Calculated properties

| crystal | system | method | remark | result |
|---|---|---|---|---|
| monoclinic HfO₂(001) (aminated, bridging NH₂: 3.8 nm⁻², bridging OH: 3.8 nm⁻²) | tetrakis(dimethylamido)hafnium adsorbed, lateral cell area: 1.06 nm² | transition-state theory on r2SCAN+rVV10 | not checked against measurements; crowded by its periodic images; the slab has a lower form | Arrhenius activation energy of molecular desorption (250 °C) 1.40 eV; log10 of the prefactor of molecular desorption in s⁻¹ (250 °C) 23.9; log10 of the rate constant of molecular desorption in s⁻¹ (150 °C) 7.2; log10 of the rate constant of molecular desorption in s⁻¹ (250 °C) 10.4; log10 of the rate constant of molecular desorption in s⁻¹ (350 °C) 12.5 |
| W(110), with half a layer of O in threefold hollows (2×1) | tricarbonyl(trimethylenemethane)ruthenium adsorbed, 1.13 nm² cell | transition-state theory on rev-vdW-DF2//r2SCAN+rVV10 | not checked against measurements; a bond of the adsorbed molecule is much longer than in the gas; a lower, reacted state exists | Arrhenius activation energy of molecular desorption (250 °C) 0.73 eV; log10 of the rate constant of molecular desorption in s⁻¹ (150 °C) 10.8; log10 of the rate constant of molecular desorption in s⁻¹ (250 °C) 12.5 |
| OH-terminated amorphous SiO₂ (4.1 OH nm⁻²) | (cyclopentadienyl)tris(dimethylamido)hafnium adsorbed on a full inhibitor layer of octylphosphonic acid (bound by OctPO3H2 + OH* → PC8H18O3* + H2O; 4.1 per nm²), less one molecule per cell,, lateral cell area: 1.45 nm² | transition-state theory on optB88-vdW//r2SCAN+rVV10 | not checked against measurements; one patch of a glass that a learned potential made; the reference layer relaxed to a lower form; the slab has a lower form; with estimated vibrations | Arrhenius activation energy of molecular desorption (250 °C) 1.07 eV; log10 of the rate constant of molecular desorption in s⁻¹ (150 °C) 6.4; log10 of the rate constant of molecular desorption in s⁻¹ (250 °C) 8.8; log10 of the rate constant of molecular desorption in s⁻¹ (350 °C) 10.5 |
| TiN(111) + 1 ML O (next-layer N sites) + 1/3 ML H (on O) | dicarbonyl(cyclopentadienyl)cobalt adsorbed, lateral cell area: 0.93 nm² | transition-state theory on optB88-vdW//r2SCAN+rVV10 | not checked against measurements | Arrhenius activation energy of molecular desorption (250 °C) 0.92 eV; log10 of the rate constant of molecular desorption in s⁻¹ (150 °C) 6.7; log10 of the rate constant of molecular desorption in s⁻¹ (250 °C) 8.8; log10 of the rate constant of molecular desorption in s⁻¹ (350 °C) 10.2; log10 of the rate constant of molecular desorption in s⁻¹ (450 °C) 11.2 |